DFT results

Sr2CrRuO6 (#148) by r²SCAN+rVV10 -> calculated density 6.07 g cm⁻³, energy above the lowest-energy combination of other phases -59 meV/atom, cohesive energy of the solid 5.64 eV atom⁻¹
UON (#129) by DFT-r2SCAN -> calculated density 11.69 g cm⁻³, energy above the lowest-energy combination of other phases -6 meV/atom, cohesive energy of the solid 6.99 eV atom⁻¹
KAgSe (#129) by DFT-PBE -> calculated density 4.65 g cm⁻³, energy above the lowest-energy combination of other phases 38 meV/atom, cohesive energy of the solid 2.67 eV atom⁻¹ [observed: density 4.84 g/cm³ (PbFCl type, X-ray density, X-ray diffraction)]
RbBa2Ta3O10 (#107) by DFT-r2SCAN -> calculated density 6.88 g cm⁻³, energy above the lowest-energy combination of other phases 61 meV/atom, cohesive energy of the solid 6.67 eV atom⁻¹
ZnMn(CO3)2 (#148) by r²SCAN+U -> calculated density 4.06 g cm⁻³, energy above the lowest-energy combination of other phases 1 meV/atom
BaZnAsH (#156) by DFT-PBE -> calculated density 5.52 g cm⁻³, energy above the lowest-energy combination of other phases -98 meV/atom, cohesive energy of the solid 2.78 eV atom⁻¹
ScHfFe4 (#186) by DFT-r2SCAN -> calculated density 8.50 g cm⁻³, energy above the lowest-energy combination of other phases 18 meV/atom, cohesive energy of the solid 5.05 eV atom⁻¹, Fermi-level density of states 0.32 per eV per atom
Li3NbS4 (#215) by DFT-r2SCAN -> calculated density 1.80 g cm⁻³, energy above the lowest-energy combination of other phases 50 meV/atom, cohesive energy of the solid 4.18 eV atom⁻¹ [observed: Li3NbS4 (rock salt): density 2.92 g/cm³ (powder, mechanochemically prepared, may contain amorphous phase, gas pycnometry)]
Ba3Ru2O7 (#139) by DFT-r2SCAN -> calculated density 6.98 g cm⁻³, energy above the lowest-energy combination of other phases 9 meV/atom, cohesive energy of the solid 5.41 eV atom⁻¹, Fermi-level density of states 0.17 per eV per atom
SmZn3N3 (R3m) by DFT-r2SCAN -> calculated density 7.23 g cm⁻³, energy above the lowest-energy combination of other phases -28 meV/atom
spinel-type lithium molybdate by DFT-PBE -> calculated density 3.74 g cm⁻³, energy above the lowest-energy combination of other phases 47 meV/atom, cohesive energy of the solid 5.31 eV atom⁻¹ [observed: Li2MoO4 (R-3): density 3.03 g/cm³ (single crystal)]
Na3Li5Fe4O12 (#1) by r²SCAN+U -> calculated density 3.77 g cm⁻³, energy above the lowest-energy combination of other phases 16 meV/atom
OsIrB (#198) by DFT-PBE -> calculated density 17.81 g cm⁻³, energy above the lowest-energy combination of other phases 370 meV/atom, cohesive energy of the solid 7.12 eV atom⁻¹, Fermi-level density of states 1.06 per eV per atom
TiTaN3 (#62) by DFT-r2SCAN -> calculated density 8.41 g cm⁻³, cohesive energy of the solid 6.67 eV atom⁻¹
NaScZr2Se6 (#162) by r²SCAN+rVV10 -> calculated density 4.53 g cm⁻³, energy above the lowest-energy combination of other phases 21 meV/atom, cohesive energy of the solid 5.01 eV atom⁻¹
Ba3Mn9Sb2As6 (#44) by r²SCAN+rVV10 -> calculated density 5.68 g cm⁻³, energy above the lowest-energy combination of other phases 28 meV/atom, cohesive energy of the solid 3.86 eV atom⁻¹